Computed values

Q: What does HISS+SOC give for a neutral Ta vacancy (site 1 of 2) in ZrTa2C3 (space group C2/c) (36-atom cell)?
A: The density of states within about 0.4 eV of the Fermi level is 0.177 states/eV per atom.

Task: estimate the r2SCAN result for a N substitutional on O (next to 2 Ir) in Ba₃CaIr₂O₉ (space group P3̄m1, no. 164) (11.1% N substitution).
Answer: density of states within about 0.4 eV of the Fermi level 0.209 states/eV per atom, spin polarisation near the Fermi level -32.64 %, net spin moment of the cell 0.998 μB and largest spin moment on one atom 0.209 μB

Q: What does r2SCAN+SOC give for NbRu₂Zn (space group Immm, no. 71)?
A: The density of states within about 0.4 eV of the Fermi level is 0.783 states/eV per atom.

Q: What does r2SCAN give for Mg substituting for Ru in B2 TiRu (space group Pm-3m) (1 in 16)?
A: The density of states within about 0.4 eV of the Fermi level is 0.303 states/eV per atom.

Q: What does r2SCAN give for a neutral Ag vacancy in Sc4RuAg (space group P4/mmm) (24-atom cell)?
A: The density of states within about 0.4 eV of the Fermi level is 1.083 states/eV per atom.

Q: What does r2SCAN+rVV10 give for D019 WIr₃ (space group P6₃/mmc, no. 194)?
A: The density of states within about 0.4 eV of the Fermi level is 0.526 states/eV per atom.

Q: What does PBEsol give for NiZr (space group I4/mmm)?
A: The density of states within about 0.4 eV of the Fermi level is 1.074 states/eV per atom.

Q: What does r2SCAN+rVV10+SOC give for a Pb substitutional on Al in Cu₂ZnAlSe₄ (space group I4̄2m, no. 121) (substitution level 1/4)?
A: The density of states within about 0.4 eV of the Fermi level is 0.447 states/eV per atom.

Q: What does r2SCAN+SOC give for a neutral missing Pd atom (site 3 of 3) in Sr₂Pd₄P₃Sb (space group P4̄m2, no. 115) (periodic cell with 30 atoms)?
A: The density of states within about 0.4 eV of the Fermi level is 0.458 states/eV per atom.

Task: estimate the HSE06 result for TaNb₂Ru₅ (space group Pbam, no. 55).
Answer: density of states within about 0.4 eV of the Fermi level 0.326 states/eV per atom

Q: What does SOGGA give for a neutral missing Co atom (site 2 of 6) in Nb₃MoCo₈ (space group Cm, no. 8) (periodic cell with 36 atoms)?
A: The density of states within about 0.4 eV of the Fermi level is 1.463 states/eV per atom.

Task: estimate the rev-vdW-DF2 result for Sb substituting for Si in Sc5Si2Bi (space group Fmmm) (1 in 8).
Answer: density of states within about 0.4 eV of the Fermi level 1.155 states/eV per atom

Task: estimate the HSE06 result for Pd3In7 (space group Im-3m).
Answer: density of states within about 0.4 eV of the Fermi level 0.189 states/eV per atom

Task: estimate the HSE12 result for a neutral missing Cu atom (10-fold site) in La₂Cu₆P₃ (space group P31m, no. 157) (periodic cell with 33 atoms).
Answer: density of states within about 0.4 eV of the Fermi level 0.290 states/eV per atom

Q: What does LDA give for Y3SnTe2 (space group C2/m)?
A: The density of states within about 0.4 eV of the Fermi level is 0.353 states/eV per atom.

Q: What does HSE06 give for Si substituting for C (next to 4 Ta and 2 W) in Ta5WC6 (space group C2/m) (1 in 18)?
A: The density of states within about 0.4 eV of the Fermi level is 0.290 states/eV per atom.

Task: estimate the r2SCAN result for WIr₂Co (space group Amm2, no. 38).
Answer: density of states within about 0.4 eV of the Fermi level 0.500 states/eV per atom, spin polarisation near the Fermi level 7.75 % and largest spin moment on one atom 1.399 μB

Q: What does r2SCAN give for a Ti substitutional on Zr (site 1 of 2) in HfZr₄Co₅ (space group P4/mmm, no. 123) (substitution level 1/16)?
A: The density of states within about 0.4 eV of the Fermi level is 0.570 states/eV per atom and the spin polarisation near the Fermi level is 59.12 %.

Q: What does HSE12s give for a Cl substitutional on Se in Hf₄SnC₂Se (space group P6̄m2, no. 187) (substitution level 1/4)?
A: The density of states within about 0.4 eV of the Fermi level is 0.259 states/eV per atom.

Q: What does r2SCAN give for neutral Ga on the Zn site in Sc₄RhZnGa₂ (space group R3̄m, no. 166) (periodic cell with 32 atoms)?
A: The density of states within about 0.4 eV of the Fermi level is 0.487 states/eV per atom.

Task: estimate the r2SCAN result for Ti₁₂Fe₃Co (space group C2/m, no. 12).
Answer: density of states within about 0.4 eV of the Fermi level 0.989 states/eV per atom and energy of mixing from Ti3Fe and Ti3Co in the Immm structure 2.540 meV/atom

Q: What does HSEsol give for TiSn₃NbS₁₀ (space group P3m1, no. 156)?
A: The density of states within about 0.4 eV of the Fermi level is 0.170 states/eV per atom.

Task: estimate the PBEsol result for an In substitutional on Pd in Ti₆PdAu (space group Pm3̄, no. 200) (substitution level 1/4).
Answer: density of states within about 0.4 eV of the Fermi level 1.147 states/eV per atom

Q: What does HSE06 give for S substituting for P in SrYPt2P2 (space group P-3m1) (1 in 8)?
A: The density of states within about 0.4 eV of the Fermi level is 0.174 states/eV per atom.

Task: estimate the MS2 result for neutral In on the Tl site in TlInSb₄ (space group P6/mmm, no. 191) (periodic cell with 36 atoms) (remark: doubtful).
Answer: density of states within about 0.4 eV of the Fermi level 0.463 states/eV per atom

Task: estimate the r2SCAN result for ScRh6As4 (space group P-6m2).
Answer: density of states within about 0.4 eV of the Fermi level 0.512 states/eV per atom

Task: estimate the PBEsol result for an In substitutional on Ni in ZrNi₂Si₂ (space group I4/mmm, no. 139) (substitution level 1/10).
Answer: density of states within about 0.4 eV of the Fermi level 0.483 states/eV per atom

Q: What does r2SCAN give for gamma-Nb₅Si₃?
A: The density of states within about 0.4 eV of the Fermi level is 0.655 states/eV per atom.

Task: estimate the MS-B86bl result for rhombohedral Sb (space group R-3m) (remark: doubtful).
Answer: density of states within about 0.4 eV of the Fermi level 0.273 states/eV per atom

Q: What does HSE06 give for a neutral missing Ge atom (site 3 of 4) in Sn₃Ge₄C (space group P3m1, no. 156) (periodic cell with 32 atoms)?
A: The density of states within about 0.4 eV of the Fermi level is 0.206 states/eV per atom.

Task: estimate the rev-vdW-DF2 result for Sr2NiPt5Ga8 (space group I4/mmm) (close pair) (remark: doubtful).
Answer: density of states within about 0.4 eV of the Fermi level 0.447 states/eV per atom

Task: estimate the BEEF-vdW result for Sc₂C (space group R3̄m, no. 166).
Answer: density of states within about 0.4 eV of the Fermi level 0.748 states/eV per atom